| crystal | space group | case | theory | result | measured |
|---|---|---|---|---|---|
| Pt7Au | #225 | - | r2SCAN meta-GGA | density 20.89 g/cm³; mean distance to the nearest neighbour 2.800 Å; lattice constant a 7.921 Å; mean distance from the Au site to its 12 nearest neighbours 2.800 Å | - |
| MgO | R-3m | - | r2SCAN meta-GGA | density 3.571 g/cm³; mean distance to the nearest neighbour 2.102 Å; lattice constant a 2.961 Å; lattice constant c 59.24 Å; shortest distance from Mg to another atom 2.095 Å | MgO (periclase, Fm-3m): density 3.58 g/cm³ (298 K) |
| Ba2HfZrO6 | #225 | -2% biaxial strain in the (001) plane | r2SCAN meta-GGA | density 7.470 g/cm³; mean distance to the nearest neighbour 2.226 Å; shortest distance from Zr to its first shell of neighbours 2.061 Å; longest distance from Zr to its first shell of neighbours 2.130 Å; strain normal to the (001) plane 1.115 % | - |
| In4P2BiSb | #115 | - | r2SCAN meta-GGA | density 5.714 g/cm³; mean distance to the nearest neighbour 2.672 Å; lattice constant a 4.430 Å; lattice constant c 12.62 Å; mean distance from the In site to its first shell of neighbours 2.679 Å | - |
| BaCaCuIn | #160 | - | r2SCAN meta-GGA | density 4.140 g/cm³; mean distance to the nearest neighbour 3.016 Å; lattice constant a 4.666 Å; lattice constant c 22.70 Å; mean distance from the In site to its 3 nearest neighbours 2.694 Å | - |
| Pb3Sb2S4Te2 | #166 | - | r2SCAN+rVV10 | density 6.751 g/cm³; mean distance to the nearest neighbour 2.954 Å; lattice constant a 4.180 Å; lattice constant c 60.88 Å; mean distance from the Pb site to its 6 nearest neighbours 2.963 Å | - |
| HfSiC2 | #8 | - | r2SCAN meta-GGA | density 7.423 g/cm³; mean distance to the nearest neighbour 1.962 Å; lattice constant a 10.92 Å; lattice constant b 3.275 Å; lattice constant c 5.861 Å; β of the conventional cell 100.1 ° | - |
| ZrTaSi | P-62m | - | r2SCAN meta-GGA | density 9.282 g/cm³; mean distance to the nearest neighbour 2.689 Å; lattice constant a 7.041 Å; lattice constant c 3.753 Å; mean distance from the Ta site to its 4 nearest neighbours 2.631 Å | - |
| Rb2KZrOF5 | #107 | - | r2SCAN meta-GGA | density 3.572 g/cm³; mean distance to the nearest neighbour 2.284 Å; lattice constant a 6.440 Å; lattice constant c 9.243 Å; mean distance from the K site to its 6 nearest neighbours 2.536 Å | - |
| LaPt4Zn | #65 | - | r2SCAN meta-GGA | density 14.90 g/cm³; mean distance to the nearest neighbour 2.703 Å; lattice constant a 5.531 Å; lattice constant b 8.954 Å; lattice constant c 4.431 Å; mean distance from the Pt site to its first shell of neighbours 2.821 Å | - |
| LiMgHgSb | #216 | - | HSE06 hybrid DFT | density 6.710 g/cm³; mean distance to the nearest neighbour 3.052 Å; lattice constant a 7.047 Å; mean distance from the Sb site to its 8 nearest neighbours 3.052 Å | - |
| Ti4CoIrAl4 | #2 | - | r2SCAN meta-GGA | density 6.066 g/cm³; mean distance to the nearest neighbour 2.569 Å; lattice constant a 5.008 Å; lattice constant b 5.491 Å; lattice constant c 5.984 Å; mean distance from Co to its 8 nearest neighbours 2.584 Å | - |
| Sc2RuAgC | #123 | - | r2SCAN meta-GGA | density 6.360 g/cm³; mean distance to the nearest neighbour 2.289 Å; lattice constant a 4.582 Å; lattice constant c 3.865 Å; mean distance from the Sc site to its 2 nearest neighbours 2.291 Å | - |
| Mg3CdO4 | P4/nmm | - | r2SCAN meta-GGA | density 4.921 g/cm³; mean distance to the nearest neighbour 2.085 Å; lattice constant a 3.105 Å; lattice constant c 17.45 Å; mean distance from the Cd site to its 6 nearest neighbours 2.243 Å | - |
| Fr3ScF6 | #87 | - | r2SCAN meta-GGA | density 5.944 g/cm³; mean distance to the nearest neighbour 2.335 Å; lattice constant a 6.809 Å; lattice constant c 9.979 Å; mean distance from the Sc site to its 6 nearest neighbours 2.027 Å | - |
| NbRu2In | #139 | - | r2SCAN meta-GGA | density 10.68 g/cm³; mean distance to the nearest neighbour 2.745 Å; mean distance from In to its 8 nearest neighbours 2.745 Å | - |
| TiMo6 | #166 | - | r2SCAN meta-GGA | density 9.477 g/cm³; mean distance to the nearest neighbour 2.692 Å; lattice constant a 4.448 Å; lattice constant c 19.13 Å; mean distance from the Ti site to its 8 nearest neighbours 2.741 Å | - |
| Ag2Cu3In | #189 | - | r2SCAN meta-GGA | density 9.523 g/cm³; mean distance to the nearest neighbour 2.743 Å; lattice constant a 4.868 Å; lattice constant c 4.428 Å; mean distance from the Ag site to its 12 nearest neighbours 2.776 Å | - |
| MgCdSc8Zr2 | #139 | - | r2SCAN meta-GGA | density 3.959 g/cm³; mean distance to the nearest neighbour 3.165 Å; lattice constant a 4.579 Å; lattice constant c 27.16 Å; mean distance from Mg to its 12 nearest neighbours 3.166 Å; mean distance from Cd to its 12 nearest neighbours 3.166 Å | - |
| Sr2Lu2AgAuS6 | #38 | - | r2SCAN meta-GGA | density 6.327 g/cm³; mean distance to the nearest neighbour 2.600 Å; lattice constant a 10.18 Å; lattice constant b 3.986 Å; lattice constant c 13.22 Å; mean distance from Au to its 4 nearest neighbours 2.509 Å | - |
| Ca3Mn2O5 | #71 | - | r2SCAN meta-GGA | density 4.158 g/cm³; mean distance to the nearest neighbour 2.054 Å; lattice constant a 3.289 Å; lattice constant b 3.808 Å; lattice constant c 19.77 Å; mean distance from Mn to its 4 nearest neighbours 1.917 Å | - |
| Ti2Pd3Ag | #99 | - | r2SCAN meta-GGA | density 9.269 g/cm³; mean distance to the nearest neighbour 2.684 Å; lattice constant a 3.297 Å; lattice constant c 8.616 Å; mean distance from the Ti site to its 10 nearest neighbours 2.754 Å | - |
| Fe2Zn2OSe3 | #21 | - | GGA-PBEsol | density 5.697 g/cm³; mean distance to the nearest neighbour 2.221 Å; lattice constant a 5.145 Å; lattice constant b 5.164 Å; lattice constant c 10.87 Å; mean distance from the Se site to its 4 nearest neighbours 2.367 Å | - |
| BaSrTiSe4 | #11 | - | HSE06 hybrid DFT | density 4.558 g/cm³; mean distance to the nearest neighbour 2.606 Å; lattice constant a 7.125 Å; lattice constant b 7.067 Å; lattice constant c 8.963 Å; β of the conventional cell 108.1 ° | - |